DFT results

At the GGA-PBEsol level, antisite disorder in Al2La (Fd-3m) (S_LRO = 0.76, versus 1 for the ordered crystal and 0 for random site occupancy) (remark: from only two cells; the lattice partly rebuilt itself on relaxing) shows a d_min(La–La) of 2.96 Å, a minimum La–Al nearest-neighbor distance of 2.84 Å and a d_min(Al–Al) of 2.55 Å.